First-principles data

| formula | symmetry | case | method | electron work function [eV] |
|---|---|---|---|---|
| CsGa7 | R-3m | (0001) surface | r²SCAN | 2.47 |
| Cu13Ge2 | C2/m | (510) surface | r²SCAN | 4.84 |
| orthorhombic Ba$_3$Cu$_4$Sb$_4$ | Immm | (411) face | r²SCAN | 3.33 |
| monoclinic Pt$_3$Si | C2/m | (110) face | r²SCAN | 5.42 |
| tetragonal ordered Ta$_{0.125}$Nb$_{0.875}$ | I4/mmm | (101) face | r²SCAN | 4.00 |
| orthorhombic Cu$_3$Ga | Pmmn | (001) face | r²SCAN | 4.60 |
| MoSi2-type Ti2Pd | I4/mmm | (001) surface | r²SCAN | 4.15 |
| L12 AgCu$_3$ | Pm$\bar{3}$m | (221) face | r²SCAN | 4.46 |
| rhombohedral CuLa$_2$Rh$_3$ | R$\bar{3}$m | (11$\bar{2}$3) face | r²SCAN | 3.07 |
| orthorhombic B$_3$CHf$_3$ | Cmcm | (101) face | r²SCAN | 3.78 |
| orthorhombic PbS$_2$Y$_4$ | Cmcm | (023) face | r²SCAN | 3.14 |
| TiRh | P4/mmm | (101) surface | r²SCAN | 4.27 |
| orthorhombic PtS$_2$Y$_4$ | Cmcm | (010) face | r²SCAN | 3.07 |
| cubic AuSbTi$_6$ | Pm$\bar{3}$ | (221) face | r²SCAN | 3.62 |
| rhombohedral Mo$_2$O$_3$ | R$\bar{3}$c | (01$\bar{1}$2) face | r²SCAN | 3.94 |
| monoclinic Mg$_2$RhSi$_2$ | C2/m | (20$\bar{1}$) face | r²SCAN | 3.44 |
| rhombohedral HfOZr$_3$ | R$\bar{3}$ | (11$\bar{2}$6) face | r²SCAN | 3.65 |
| La3Cu4Si4 | Immm | (017) surface | r²SCAN | 3.54 |
| tetragonal Ca$_2$Ge$_2$Pb | P4/mbm | (110) face | r²SCAN | 3.50 |
| trigonal BiGd$_2$I$_2$ | P$\bar{3}$m1 | (0001) face | r2SCAN+rVV10 | 3.62 |
| orthorhombic Ni$_5$Pd$_2$ | Ibam | (110) face | r²SCAN | 4.69 |
| monoclinic Fe$_3$Mn$_2$ | C2/c | (112) face | r²SCAN | 4.17 |
| Nb3Te4S2 | C2/m | (20-1) surface | r2SCAN+rVV10 | 5.18 |
| hexagonal Ga$_3$Ti$_2$Zr$_3$ | P6$_3$/mcm | (10$\bar{1}$1) face | r²SCAN | 3.59 |
| cubic Laves phase Al$_2$La | Fd$\bar{3}$m | (100) face | r2SCAN+rVV10 | 3.23 |
| monoclinic AgRuTe$_4$ | P2/m | (111) face | r²SCAN | 5.00 |
| 8-MnP4 | C2/c | (001) surface, no spin | r²SCAN | 5.35 |
| tetragonal Nb$_5$P$_4$ | I4/m | (110) face | r²SCAN | 4.09 |
| rhombohedral Pd$_2$Te$_3$ | R$\bar{3}$m | (0001) face | r²SCAN | 4.82 |
| Sc2Ir5AlB2 | P4/mbm | (311) surface | r²SCAN | 4.58 |
| RuAl4 | P-421c | (102) surface | r²SCAN | 4.34 |
| NiOsSb4 | C2/m | (20-1) surface, no spin | r2SCAN+rVV10 | 4.43 |